Computed values

According to HISS, a Mg atom occupying a Si lattice site (Mg_Si) in 4H-SiC (quasi-cubic Si site, spin moment 2 μB in charge state 0 and 1 μB in charge state -1) (remark: from an extrapolated curve; such barriers missed their lab check, and real ones can be far lower) has a classical barrier for hole capture at charge state -1 (configuration-coordinate diagram) of 0.19 eV.

According to DFT-r2SCAN, nitrogen substituting for oxygen in amorphous indium gallium zinc oxide (In:Ga:Zn = 2:1:2) (on a fourfold-coordinated O site with Zn (1.93, 1.93 Å) and In (2.16, 2.22 Å) neighbors in the defect-free host) (remark: a learned potential made the glass; not checked against measurements, and a related check on crystals missed; a single hole may be bound too weakly; one site in one model) has a correlation energy U including structural relaxation of 0.29 eV.

According to LAK on r2SCAN geometries, a Zn atom (bonded to 4 O; 3.18 Å from the defect) at interstitial H (charge -1; as H on metal; nearest metals In at 1.8 Å, In at 1.9 Å, In at 2.6 Å, Zn at 3.2 Å and In at 3.6 Å) in amorphous InGaZnO4 generated with a cooling rate of 270 K/ps (remark: such values missed their lab check; a learned potential made the glass; usually not the lowest form at this charge; the sign means little, as η is near 1) has a C_Q (e²qQ/h) of ⁶⁷Zn of 23.0 MHz.

According to PBEsol on rescaled r2SCAN geometries, a neutral Ti-site vacancy (V_Ti) in Ti2CN [I41/amd] (reference state for the removed atom: pure Ti) (remark: not checked against measurements) has a ΔEf of 6.02 eV.